Relaxed structures from a DFT study of these cases:
- a 2-atom Bi cluster on bare CoSi2(111), ending in a Si-Co-Si trilayer
- a single Bi adatom on bare CoSi2(111), ending in a Si-Co-Si trilayer
- a 3-atom Bi cluster on bare CoSi2(111), ending in a Si-Co-Si trilayer
- a 4-atom Bi cluster on bare CoSi2(111), ending in a Si-Co-Si trilayer
- a 5-atom Bi cluster on bare CoSi2(111), ending in a Si-Co-Si trilayer
- a 6-atom Bi cluster on bare CoSi2(111), ending in a Si-Co-Si trilayer

They can include metastable forms and reference structures, such as a clean host or a free molecule. Learned potentials proposed many of the starting structures, and made any amorphous part.

A slab (Bi3Co27Si54), relaxed in RPBE with the first 27 atoms held:
84
Lattice="11.2586 0 0 -5.6293 9.7502 0 0 0 26.1" pbc="T T F"
Si 0 0 2
Si 3.753 0 2
Si 7.506 0 2
Si -1.876 3.25 2
Si 1.876 3.25 2
Si 5.629 3.25 2
Si -3.753 6.5 2
Si 0 6.5 2
Si 3.753 6.5 2
Co 0 2.167 2.766
Co 3.753 2.167 2.766
Co 7.506 2.167 2.766
Co -1.876 5.417 2.766
Co 1.876 5.417 2.766
Co 5.629 5.417 2.766
Co -3.753 8.667 2.766
Co 0 8.667 2.766
Co 3.753 8.667 2.766
Si 1.876 1.083 3.532
Si 5.629 1.083 3.532
Si 9.382 1.083 3.532
Si 0 4.333 3.532
Si 3.753 4.333 3.532
Si 7.506 4.333 3.532
Si -1.876 7.584 3.532
Si 1.876 7.584 3.532
Si 5.629 7.584 3.532
Si -0.001 2.166 5.06
Si 3.769 2.165 5.061
Si 7.509 2.165 5.054
Si -1.886 5.412 5.056
Si 1.855 5.429 5.074
Si 5.638 5.404 5.061
Si -3.747 8.663 5.057
Si 0 8.678 5.056
Si 3.753 8.667 5.06
Co 1.888 1.087 5.911
Co 9.38 1.084 5.932
Co 3.744 4.338 5.898
Co -1.867 7.578 5.908
Co 5.632 7.572 5.911
Co 5.648 1.087 5.956
Co -0.027 4.326 5.951
Co 7.512 4.316 5.956
Co 1.869 7.611 5.951
Si -5.617 9.743 6.739
Si 7.51 0.012 6.819
Si 9.374 3.24 6.819
Si 1.868 3.253 6.76
Si 5.612 3.26 6.784
Si -3.743 6.501 6.76
Si 0.001 6.5 6.786
Si 3.746 6.506 6.76
Si -1.872 9.741 6.76
Si 1.891 1.069 8.234
Si 9.413 1.065 8.228
Si 3.723 4.351 8.207
Si -1.872 7.581 8.238
Si 5.649 7.578 8.234
Si 5.617 1.086 8.291
Si -0.03 4.323 8.296
Si 7.497 4.343 8.291
Si 1.871 7.614 8.296
Co 1.889 3.263 9.105
Co -3.732 6.498 9.111
Co -0.006 6.503 9.132
Co 3.748 6.483 9.105
Co -5.611 9.74 9.085
Co -1.864 9.733 9.111
Co 5.549 3.297 9.16
Co 7.553 0.049 9.255
Co 9.363 3.185 9.255
Si 7.372 2.244 9.722
Si 0.078 2.146 9.789
Si 3.692 2.103 9.817
Si -1.867 5.428 9.826
Si 1.854 5.43 9.806
Si 5.654 5.501 9.817
Si 3.809 8.61 9.789
Si -3.741 8.66 9.818
Si -0.005 8.653 9.826
Bi 8.965 1.323 11.703
Bi 4.829 3.711 11.911
Bi 6.909 2.509 13.625

A slab (Bi4Co27Si54), relaxed in r2SCAN+rVV10 with the first 27 atoms held:
85
Lattice="11.2586 0 0 -5.6293 9.7502 0 0 0 26.1" pbc="T T F"
Si 0 0 2
Si 3.753 0 2
Si 7.506 0 2
Si -1.876 3.25 2
Si 1.876 3.25 2
Si 5.629 3.25 2
Si -3.753 6.5 2
Si 0 6.5 2
Si 3.753 6.5 2
Co 0 2.167 2.766
Co 3.753 2.167 2.766
Co 7.506 2.167 2.766
Co -1.876 5.417 2.766
Co 1.876 5.417 2.766
Co 5.629 5.417 2.766
Co -3.753 8.667 2.766
Co 0 8.667 2.766
Co 3.753 8.667 2.766
Si 1.876 1.083 3.532
Si 5.629 1.083 3.532
Si 9.382 1.083 3.532
Si 0 4.333 3.532
Si 3.753 4.333 3.532
Si 7.506 4.333 3.532
Si -1.876 7.584 3.532
Si 1.876 7.584 3.532
Si 5.629 7.584 3.532
Si 0.017 2.157 5.03
Si 3.751 2.159 5.029
Si 7.503 2.152 5.033
Si -1.865 5.427 5.033
Si 1.889 5.421 5.021
Si 5.621 5.421 5.039
Si -3.747 8.672 5.029
Si 0 8.667 5.023
Si 3.755 8.653 5.021
Co 3.746 4.33 5.85
Co 1.88 7.581 5.838
Co 5.629 7.591 5.85
Co 1.881 1.081 5.87
Co 5.626 1.081 5.855
Co 9.391 1.066 5.853
Co 0.02 4.335 5.853
Co 7.51 4.331 5.855
Co -1.876 7.587 5.855
Si -1.864 3.243 6.532
Si 5.617 3.247 6.645
Si -3.756 6.512 6.645
Si 3.751 0.001 6.682
Si 1.882 3.244 6.678
Si 0.005 6.51 6.653
Si 3.752 6.5 6.656
Si -5.621 9.749 6.678
Si 1.871 9.741 6.653
Si 9.357 1.033 8.129
Si 5.649 1.077 8.141
Si 3.756 4.326 8.135
Si 0.031 4.38 8.129
Si 7.469 4.355 8.147
Si -1.861 7.569 8.141
Si 1.876 7.584 8.109
Si 5.637 7.585 8.135
Si 1.868 1.088 8.167
Co 9.374 3.255 8.774
Co 3.751 0.001 8.99
Co 1.893 3.261 9.01
Co 5.624 3.251 8.951
Co -3.756 6.504 8.951
Co 0.04 6.532 8.985
Co 3.749 6.502 8.955
Co 1.869 9.7 8.985
Co 5.628 9.73 9.01
Si 3.783 2.145 9.607
Si -0.058 2.2 9.552
Si 7.521 2.203 9.579
Si -1.9 5.385 9.579
Si 1.919 5.445 9.629
Si 5.616 5.424 9.591
Si 3.75 8.616 9.629
Si -3.719 8.652 9.607
Si -0.041 8.691 9.595
Bi 10.992 0.32 11.641
Bi 7.823 0.399 11.608
Bi 1.466 3.321 11.642
Bi -0.186 6.026 11.608

A slab (Bi4Co27Si54), relaxed in r2SCAN+rVV10 with the first 27 atoms held:
85
Lattice="11.2586 0 0 -5.6293 9.7502 0 0 0 26.1" pbc="T T F"
Si 0 0 2
Si 3.753 0 2
Si 7.506 0 2
Si -1.876 3.25 2
Si 1.876 3.25 2
Si 5.629 3.25 2
Si -3.753 6.5 2
Si 0 6.5 2
Si 3.753 6.5 2
Co 0 2.167 2.766
Co 3.753 2.167 2.766
Co 7.506 2.167 2.766
Co -1.876 5.417 2.766
Co 1.876 5.417 2.766
Co 5.629 5.417 2.766
Co -3.753 8.667 2.766
Co 0 8.667 2.766
Co 3.753 8.667 2.766
Si 1.876 1.083 3.532
Si 5.629 1.083 3.532
Si 9.382 1.083 3.532
Si 0 4.333 3.532
Si 3.753 4.333 3.532
Si 7.506 4.333 3.532
Si -1.876 7.584 3.532
Si 1.876 7.584 3.532
Si 5.629 7.584 3.532
Si 0.001 2.167 5.022
Si 3.748 2.17 5.038
Si 7.518 2.165 5.032
Si -1.872 5.412 5.026
Si 1.878 5.417 5.027
Si 5.631 5.422 5.032
Si -3.759 8.669 5.032
Si 0.006 8.666 5.037
Si 3.759 8.669 5.022
Co 5.631 1.086 5.843
Co 0 4.327 5.837
Co -1.878 7.586 5.847
Co 1.885 7.581 5.849
Co 1.868 1.082 5.856
Co 9.396 1.082 5.852
Co 3.756 4.341 5.857
Co 7.506 4.333 5.85
Co 5.625 7.588 5.866
Si 3.754 0.002 6.635
Si 7.513 0.001 6.646
Si 0.004 6.493 6.624
Si -1.876 3.249 6.653
Si 5.629 3.249 6.651
Si 1.876 3.252 6.66
Si 3.753 6.502 6.671
Si 7.499 6.5 6.658
Si 5.628 9.749 6.682
Si 1.871 1.092 8.138
Si 5.648 1.072 8.135
Si 9.399 1.109 8.129
Si 0.002 4.326 8.117
Si 3.737 4.339 8.145
Si 7.518 4.348 8.136
Si -1.873 7.556 8.129
Si 1.864 7.58 8.128
Si 5.648 7.575 8.137
Co 7.535 0.022 8.948
Co -0.003 6.492 8.915
Co -1.864 9.734 8.93
Co 0.002 0.009 9.031
Co 1.879 3.247 8.974
Co 5.629 3.245 8.952
Co -1.875 3.251 8.966
Co -3.745 6.507 8.99
Co 3.758 6.498 9.002
Si 3.746 8.676 9.538
Si 0.001 2.216 9.614
Si 3.756 2.152 9.568
Si 7.509 2.201 9.61
Si -1.839 5.396 9.596
Si 1.831 5.396 9.602
Si 5.623 5.366 9.618
Si -0.023 8.638 9.635
Si -3.707 8.688 9.592
Bi 7.221 6.568 11.614
Bi 3.658 6.801 11.648
Bi 1.739 9.484 11.583
Bi 5.68 9.409 11.664

A slab (Bi4Co27Si54), relaxed in r2SCAN+rVV10 with the first 27 atoms held:
85
Lattice="11.2586 0 0 -5.6293 9.7502 0 0 0 26.1" pbc="T T F"
Si 0 0 2
Si 3.753 0 2
Si 7.506 0 2
Si -1.876 3.25 2
Si 1.876 3.25 2
Si 5.629 3.25 2
Si -3.753 6.5 2
Si 0 6.5 2
Si 3.753 6.5 2
Co 0 2.167 2.766
Co 3.753 2.167 2.766
Co 7.506 2.167 2.766
Co -1.876 5.417 2.766
Co 1.876 5.417 2.766
Co 5.629 5.417 2.766
Co -3.753 8.667 2.766
Co 0 8.667 2.766
Co 3.753 8.667 2.766
Si 1.876 1.083 3.532
Si 5.629 1.083 3.532
Si 9.382 1.083 3.532
Si 0 4.333 3.532
Si 3.753 4.333 3.532
Si 7.506 4.333 3.532
Si -1.876 7.584 3.532
Si 1.876 7.584 3.532
Si 5.629 7.584 3.532
Si -0.002 2.173 5.029
Si 3.759 2.173 5.029
Si 7.508 2.165 5.031
Si -1.87 5.408 5.029
Si 1.878 5.415 5.032
Si 5.626 5.408 5.029
Si -3.751 8.666 5.045
Si 0.01 8.665 5.029
Si 3.746 8.665 5.029
Co 5.625 1.079 5.843
Co 9.389 1.079 5.843
Co 7.507 4.339 5.843
Co 1.878 1.103 5.85
Co 0.002 4.333 5.855
Co 3.754 4.333 5.855
Co -1.857 7.572 5.85
Co 1.878 7.582 5.855
Co 5.613 7.572 5.85
Si 3.757 0.001 6.622
Si 7.507 0.01 6.645
Si 11.256 0.001 6.623
Si 5.64 3.244 6.645
Si 9.374 3.244 6.645
Si 1.878 3.259 6.643
Si 0.009 6.495 6.643
Si 3.746 6.495 6.643
Si 7.507 6.496 6.622
Si 1.88 1.061 8.134
Si 5.634 1.082 8.136
Si 9.384 1.082 8.136
Si -0.016 4.32 8.134
Si 3.775 4.321 8.134
Si 7.509 4.33 8.136
Si -1.89 7.591 8.133
Si 1.88 7.603 8.134
Si 5.65 7.591 8.134
Co 1.88 3.239 8.949
Co -3.749 6.503 8.914
Co -0.005 6.503 8.948
Co 3.764 6.502 8.949
Co -5.622 9.746 8.915
Co -1.877 9.745 8.914
Co 7.509 0.029 8.952
Co 5.659 3.233 8.952
Co 9.359 3.232 8.952
Si 1.879 5.415 9.491
Si 0.012 2.13 9.582
Si 3.747 2.13 9.581
Si 7.508 2.165 9.608
Si -1.899 5.44 9.582
Si 5.658 5.439 9.581
Si -3.75 8.665 9.558
Si -0.031 8.675 9.582
Si 3.79 8.675 9.582
Bi -1.297 3.582 11.567
Bi 5.051 3.584 11.565
Bi 1.878 9.082 11.567
Bi 7.505 2.166 12.787

A slab (Bi4Co27Si54), relaxed in RPBE with the first 27 atoms held:
85
Lattice="11.2586 0 0 -5.6293 9.7502 0 0 0 26.1" pbc="T T F"
Si 0 0 2
Si 3.753 0 2
Si 7.506 0 2
Si -1.876 3.25 2
Si 1.876 3.25 2
Si 5.629 3.25 2
Si -3.753 6.5 2
Si 0 6.5 2
Si 3.753 6.5 2
Co 0 2.167 2.766
Co 3.753 2.167 2.766
Co 7.506 2.167 2.766
Co -1.876 5.417 2.766
Co 1.876 5.417 2.766
Co 5.629 5.417 2.766
Co -3.753 8.667 2.766
Co 0 8.667 2.766
Co 3.753 8.667 2.766
Si 1.876 1.083 3.532
Si 5.629 1.083 3.532
Si 9.382 1.083 3.532
Si 0 4.333 3.532
Si 3.753 4.333 3.532
Si 7.506 4.333 3.532
Si -1.876 7.584 3.532
Si 1.876 7.584 3.532
Si 5.629 7.584 3.532
Si 1.889 5.427 5.048
Si 3.75 8.65 5.048
Si 0.01 2.161 5.066
Si 3.749 2.159 5.061
Si 7.503 2.152 5.069
Si -1.866 5.427 5.069
Si 5.613 5.426 5.066
Si -3.748 8.674 5.061
Si -0.003 8.668 5.052
Co 5.625 1.077 5.93
Co 9.389 1.056 5.929
Co 0.027 4.341 5.929
Co 3.739 4.329 5.919
Co 7.502 4.336 5.911
Co -1.873 7.591 5.93
Co 1.873 7.586 5.914
Co 5.627 7.598 5.919
Co 1.876 1.083 5.952
Si -1.867 3.244 6.648
Si 0.007 0 6.802
Si 3.747 0.003 6.801
Si 1.88 3.244 6.802
Si 5.616 3.248 6.757
Si -3.758 6.512 6.757
Si 0.001 6.509 6.772
Si 3.753 6.5 6.767
Si 1.869 9.744 6.772
Si 3.753 4.324 8.247
Si 7.464 4.358 8.238
Si 1.871 7.586 8.226
Si 5.637 7.588 8.247
Si 9.353 1.04 8.255
Si 1.856 1.095 8.3
Si 5.649 1.083 8.261
Si 0.024 4.38 8.255
Si -1.866 7.566 8.262
Co 9.363 3.261 8.932
Co 3.742 0.006 9.149
Co 5.623 3.254 9.111
Co 3.75 6.502 9.107
Co 7.5 6.503 9.111
Co 1.887 3.264 9.19
Co 0.038 6.532 9.165
Co 1.868 9.702 9.165
Co 5.622 9.734 9.19
Si 3.791 2.149 9.82
Si -0.08 2.213 9.783
Si 7.523 2.217 9.804
Si -1.911 5.377 9.803
Si 5.621 5.422 9.803
Si 1.927 5.451 9.841
Si -3.719 8.643 9.82
Si 3.748 8.606 9.841
Si -0.052 8.697 9.807
Bi 11.006 0.279 11.885
Bi 7.798 0.366 11.852
Bi 1.509 3.329 11.885
Bi -0.171 6.063 11.852

A slab (Bi4Co27Si54), relaxed in RPBE with the first 27 atoms held:
85
Lattice="11.2586 0 0 -5.6293 9.7502 0 0 0 26.1" pbc="T T F"
Si 0 0 2
Si 3.753 0 2
Si 7.506 0 2
Si -1.876 3.25 2
Si 1.876 3.25 2
Si 5.629 3.25 2
Si -3.753 6.5 2
Si 0 6.5 2
Si 3.753 6.5 2
Co 0 2.167 2.766
Co 3.753 2.167 2.766
Co 7.506 2.167 2.766
Co -1.876 5.417 2.766
Co 1.876 5.417 2.766
Co 5.629 5.417 2.766
Co -3.753 8.667 2.766
Co 0 8.667 2.766
Co 3.753 8.667 2.766
Si 1.876 1.083 3.532
Si 5.629 1.083 3.532
Si 9.382 1.083 3.532
Si 0 4.333 3.532
Si 3.753 4.333 3.532
Si 7.506 4.333 3.532
Si -1.876 7.584 3.532
Si 1.876 7.584 3.532
Si 5.629 7.584 3.532
Si -0.009 2.173 5.059
Si 3.761 2.173 5.059
Si 7.506 2.167 5.058
Si -1.875 5.406 5.059
Si 1.876 5.417 5.066
Si 5.628 5.406 5.059
Si -3.753 8.667 5.073
Si 0.01 8.671 5.059
Si 3.743 8.671 5.059
Co 1.876 1.107 5.91
Co 5.631 1.085 5.926
Co 9.38 1.084 5.926
Co -0.004 4.331 5.937
Co 3.757 4.331 5.937
Co 7.505 4.331 5.926
Co -1.857 7.572 5.909
Co 1.876 7.588 5.937
Co 5.609 7.572 5.91
Si 3.754 0.001 6.734
Si 11.257 0.001 6.734
Si -3.753 6.499 6.734
Si 7.506 0.01 6.781
Si 5.637 3.245 6.781
Si 9.374 3.245 6.781
Si 1.876 3.26 6.769
Si 0.009 6.495 6.769
Si 3.744 6.495 6.769
Si 1.876 1.063 8.228
Si -1.895 7.594 8.228
Si 5.647 7.594 8.228
Si 5.631 1.085 8.262
Si 9.379 1.085 8.262
Si -0.024 4.32 8.269
Si 3.777 4.32 8.269
Si 7.505 4.331 8.261
Si 1.876 7.612 8.269
Co 1.876 3.233 9.12
Co -3.753 6.507 9.067
Co -0.015 6.509 9.12
Co 3.767 6.509 9.12
Co -5.624 9.747 9.068
Co -1.883 9.747 9.067
Co 7.505 0.033 9.159
Co 5.657 3.234 9.159
Co 9.353 3.234 9.158
Si 1.876 5.417 9.692
Si 0.024 2.116 9.811
Si 3.728 2.116 9.811
Si -1.909 5.463 9.811
Si 5.661 5.463 9.811
Si -3.753 8.667 9.761
Si -0.056 8.671 9.811
Si 3.808 8.672 9.811
Si 7.505 2.167 9.852
Bi -1.304 3.581 11.826
Bi 5.056 3.581 11.826
Bi 1.876 9.089 11.826
Bi 7.505 2.167 13.159

A slab (Bi5Co27Si54), relaxed in r2SCAN+rVV10 with the first 27 atoms held:
86
Lattice="11.2586 0 0 -5.6293 9.7502 0 0 0 26.1" pbc="T T F"
Si 0 0 2
Si 3.753 0 2
Si 7.506 0 2
Si -1.876 3.25 2
Si 1.876 3.25 2
Si 5.629 3.25 2
Si -3.753 6.5 2
Si 0 6.5 2
Si 3.753 6.5 2
Co 0 2.167 2.766
Co 3.753 2.167 2.766
Co 7.506 2.167 2.766
Co -1.876 5.417 2.766
Co 1.876 5.417 2.766
Co 5.629 5.417 2.766
Co -3.753 8.667 2.766
Co 0 8.667 2.766
Co 3.753 8.667 2.766
Si 1.876 1.083 3.532
Si 5.629 1.083 3.532
Si 9.382 1.083 3.532
Si 0 4.333 3.532
Si 3.753 4.333 3.532
Si 7.506 4.333 3.532
Si -1.876 7.584 3.532
Si 1.876 7.584 3.532
Si 5.629 7.584 3.532
Si 0.007 2.177 5.028
Si 3.734 2.176 5.041
Si 7.529 2.184 5.045
Si -1.862 5.414 5.024
Si 1.881 5.409 5.02
Si 5.632 5.416 5.023
Si -0.005 8.634 5.047
Si 3.768 8.649 5.039
Si -3.751 8.66 5.031
Co 5.634 1.085 5.802
Co 9.408 1.073 5.842
Co 0.013 4.341 5.848
Co 3.748 4.352 5.849
Co 1.852 1.076 5.858
Co 7.51 4.364 5.867
Co -1.899 7.562 5.89
Co 1.884 7.556 5.856
Co 5.644 7.57 5.857
Si 7.503 -0.001 6.538
Si 3.741 0.007 6.596
Si -1.871 3.257 6.596
Si 1.873 3.25 6.63
Si 5.621 3.258 6.586
Si -0.009 6.495 6.645
Si 3.752 6.498 6.659
Si 7.501 6.498 6.679
Si 5.629 9.744 6.664
Si 1.877 1.075 8.138
Si 5.611 1.107 8.06
Si 9.412 1.103 8.118
Si 0.046 4.326 8.122
Si 3.744 4.339 8.119
Si 7.505 4.328 8.145
Si 1.881 7.546 8.123
Si 5.651 7.553 8.069
Si -1.892 7.583 8.164
Co 7.466 0.028 8.807
Co 3.785 0.032 8.881
Co 5.624 3.223 8.883
Co -1.84 3.268 8.885
Co 1.887 3.245 8.956
Co 0.003 6.495 8.999
Co 3.808 6.533 9.068
Co 5.636 9.665 9.053
Co 7.41 6.53 9.278
Si -1.865 5.398 9.494
Si 0.028 8.717 9.51
Si 3.613 8.75 9.45
Si 7.467 2.147 9.572
Si 0.022 2.165 9.596
Si 3.767 2.202 9.583
Si 5.577 5.264 9.574
Si 1.9 5.388 9.582
Si -3.648 8.754 9.646
Bi 5.427 7.701 11.189
Bi 9.17 2.853 11.56
Bi -1.828 9.657 11.577
Bi -0.116 6.865 11.654
Bi -3.051 5.814 11.894

A slab (Bi5Co27Si54), relaxed in r2SCAN+rVV10 with the first 27 atoms held:
86
Lattice="11.2586 0 0 -5.6293 9.7502 0 0 0 26.1" pbc="T T F"
Si 0 0 2
Si 3.753 0 2
Si 7.506 0 2
Si -1.876 3.25 2
Si 1.876 3.25 2
Si 5.629 3.25 2
Si -3.753 6.5 2
Si 0 6.5 2
Si 3.753 6.5 2
Co 0 2.167 2.766
Co 3.753 2.167 2.766
Co 7.506 2.167 2.766
Co -1.876 5.417 2.766
Co 1.876 5.417 2.766
Co 5.629 5.417 2.766
Co -3.753 8.667 2.766
Co 0 8.667 2.766
Co 3.753 8.667 2.766
Si 1.876 1.083 3.532
Si 5.629 1.083 3.532
Si 9.382 1.083 3.532
Si 0 4.333 3.532
Si 3.753 4.333 3.532
Si 7.506 4.333 3.532
Si -1.876 7.584 3.532
Si 1.876 7.584 3.532
Si 5.629 7.584 3.532
Si 0.003 2.16 5.04
Si 3.76 2.166 5.033
Si 7.499 2.164 5.037
Si -1.88 5.423 5.042
Si 1.881 5.41 5.04
Si 5.635 5.412 5.027
Si -3.75 8.666 5.035
Si 0 8.675 5.037
Si 3.755 8.67 5.037
Co 1.88 1.077 5.841
Co 3.768 4.334 5.84
Co 7.503 4.331 5.842
Co 1.874 7.586 5.833
Co 5.628 7.576 5.831
Co 5.624 1.084 5.869
Co 9.379 1.09 5.862
Co -0.012 4.33 5.851
Co -1.875 7.597 5.863
Si 7.496 0.002 6.633
Si 1.881 3.25 6.596
Si 5.623 3.246 6.645
Si 9.375 3.25 6.62
Si -0.004 6.501 6.594
Si 3.746 6.5 6.607
Si 7.5 6.5 6.61
Si -5.627 9.748 6.596
Si 3.745 0.012 6.653
Si 9.386 1.05 8.137
Si 1.889 1.095 8.121
Si 0.011 4.3 8.131
Si 7.5 4.327 8.095
Si 3.777 4.35 8.109
Si -1.897 7.602 8.138
Si 1.883 7.594 8.094
Si 5.629 7.582 8.094
Si 5.627 1.073 8.15
Co 9.378 3.236 8.94
Co 1.913 3.275 8.873
Co 0.002 6.491 8.888
Co 3.746 6.519 8.924
Co 7.495 6.48 8.926
Co -5.619 9.749 8.893
Co 3.75 0.008 9.021
Co 5.627 3.257 9
Co 1.88 9.736 8.973
Si 7.516 2.131 9.472
Si -1.874 5.433 9.478
Si 1.892 5.43 9.508
Si -3.81 8.627 9.533
Si -0.031 8.627 9.529
Si 3.803 8.666 9.545
Si 0.001 2.144 9.606
Si 3.743 2.199 9.56
Si 5.59 5.46 9.55
Bi 6.793 3.694 11.522
Bi 1.655 3.07 11.551
Bi 1.704 8.838 11.587
Bi 3.273 0.325 11.68
Bi 5.818 1.27 13.075

A slab (Bi5Co27Si54), relaxed in r2SCAN+rVV10 with the first 27 atoms held:
86
Lattice="11.2586 0 0 -5.6293 9.7502 0 0 0 26.1" pbc="T T F"
Si 0 0 2
Si 3.753 0 2
Si 7.506 0 2
Si -1.876 3.25 2
Si 1.876 3.25 2
Si 5.629 3.25 2
Si -3.753 6.5 2
Si 0 6.5 2
Si 3.753 6.5 2
Co 0 2.167 2.766
Co 3.753 2.167 2.766
Co 7.506 2.167 2.766
Co -1.876 5.417 2.766
Co 1.876 5.417 2.766
Co 5.629 5.417 2.766
Co -3.753 8.667 2.766
Co 0 8.667 2.766
Co 3.753 8.667 2.766
Si 1.876 1.083 3.532
Si 5.629 1.083 3.532
Si 9.382 1.083 3.532
Si 0 4.333 3.532
Si 3.753 4.333 3.532
Si 7.506 4.333 3.532
Si -1.876 7.584 3.532
Si 1.876 7.584 3.532
Si 5.629 7.584 3.532
Si 0.003 2.167 5.016
Si 3.739 2.175 5.028
Si 7.515 2.178 5.035
Si -1.874 5.416 5.019
Si 1.878 5.414 5.016
Si 5.628 5.413 5.022
Si -3.751 8.669 5.022
Si -0.005 8.653 5.035
Si 3.77 8.657 5.029
Co 5.621 1.088 5.814
Co 9.403 1.076 5.848
Co 0.002 4.332 5.846
Co 1.893 7.57 5.848
Co 1.861 1.079 5.865
Co 3.749 4.349 5.865
Co 7.506 4.356 5.886
Co -1.896 7.572 5.886
Co 5.649 7.572 5.859
Si 3.751 0.006 6.635
Si 7.5 0.003 6.601
Si -1.868 3.25 6.627
Si 5.623 3.249 6.636
Si 1.873 3.252 6.64
Si 0.004 6.493 6.626
Si -3.747 6.497 6.681
Si 3.755 6.502 6.676
Si 5.628 9.748 6.676
Si 1.875 1.095 8.138
Si 5.609 1.095 8.074
Si 9.368 1.096 8.117
Si 0.034 4.313 8.109
Si 3.742 4.329 8.138
Si 1.858 7.59 8.117
Si 5.663 7.564 8.074
Si 7.501 4.33 8.167
Si -1.876 7.589 8.167
Co 3.772 0.021 8.947
Co 7.455 0.029 8.888
Co 5.621 3.224 8.947
Co -1.858 3.252 8.941
Co 0.007 6.483 8.94
Co 1.877 3.25 8.976
Co 3.814 6.547 9.056
Co 5.619 9.674 9.056
Co 7.428 6.545 9.294
Si -1.858 5.406 9.5
Si 3.614 8.747 9.481
Si 0.012 2.122 9.582
Si 7.471 2.145 9.581
Si 3.773 2.155 9.586
Si 5.588 5.289 9.584
Si 1.92 5.429 9.582
Si 0.001 8.708 9.581
Si -3.663 8.767 9.584
Bi 5.439 7.692 11.213
Bi 9.364 3.086 11.603
Bi 1.504 3.465 11.626
Bi 0.134 6.604 11.602
Bi -2.93 6.028 11.928

A slab (Bi5Co27Si54), relaxed in r2SCAN+rVV10 with the first 27 atoms held:
86
Lattice="11.2586 0 0 -5.6293 9.7502 0 0 0 26.1" pbc="T T F"
Si 0 0 2
Si 3.753 0 2
Si 7.506 0 2
Si -1.876 3.25 2
Si 1.876 3.25 2
Si 5.629 3.25 2
Si -3.753 6.5 2
Si 0 6.5 2
Si 3.753 6.5 2
Co 0 2.167 2.766
Co 3.753 2.167 2.766
Co 7.506 2.167 2.766
Co -1.876 5.417 2.766
Co 1.876 5.417 2.766
Co 5.629 5.417 2.766
Co -3.753 8.667 2.766
Co 0 8.667 2.766
Co 3.753 8.667 2.766
Si 1.876 1.083 3.532
Si 5.629 1.083 3.532
Si 9.382 1.083 3.532
Si 0 4.333 3.532
Si 3.753 4.333 3.532
Si 7.506 4.333 3.532
Si -1.876 7.584 3.532
Si 1.876 7.584 3.532
Si 5.629 7.584 3.532
Si 0.003 2.168 5.035
Si 3.756 2.165 5.021
Si 7.498 2.164 5.031
Si -1.872 5.423 5.027
Si 1.877 5.421 5.021
Si 5.627 5.416 5.031
Si -3.745 8.667 5.027
Si -0.003 8.665 5.029
Si 3.747 8.661 5.031
Co 9.375 1.079 5.846
Co 3.745 4.329 5.828
Co 1.888 1.079 5.854
Co 5.625 1.079 5.856
Co 0.002 4.346 5.853
Co 7.515 4.331 5.854
Co -1.877 7.583 5.867
Co 1.871 7.581 5.857
Co 5.632 7.593 5.854
Si 0.004 0.008 6.633
Si -1.867 3.248 6.631
Si 5.624 3.248 6.634
Si 1.88 3.252 6.644
Si 3.749 6.496 6.635
Si -3.749 6.502 6.66
Si 0.001 6.51 6.674
Si -1.866 9.745 6.674
Si 1.866 9.743 6.664
Si 1.898 1.104 8.128
Si 5.626 1.085 8.146
Si 9.364 1.071 8.122
Si 0.029 4.34 8.127
Si 3.762 4.338 8.103
Si 7.482 4.349 8.13
Si -1.876 7.584 8.147
Si 1.878 7.578 8.146
Si 5.632 7.555 8.131
Co -0.001 0.005 8.929
Co -1.873 3.245 8.926
Co 5.629 3.258 8.93
Co 3.761 6.495 8.932
Co 1.891 3.259 8.954
Co 0.002 6.514 9.012
Co 7.497 6.495 8.997
Co -1.862 9.745 9.012
Co 1.852 9.734 8.992
Si 0.014 2.174 9.522
Si -1.892 5.38 9.546
Si 3.769 2.218 9.596
Si 7.489 2.21 9.586
Si 1.929 5.405 9.597
Si 5.588 5.392 9.604
Si 3.784 8.629 9.586
Si -3.79 8.671 9.55
Si 0.002 8.667 9.63
Bi 8.23 0.418 11.577
Bi -3.433 6.68 11.641
Bi 3.267 0.133 11.655
Bi -0.135 6.016 11.653
Bi 0.223 8.797 12.903
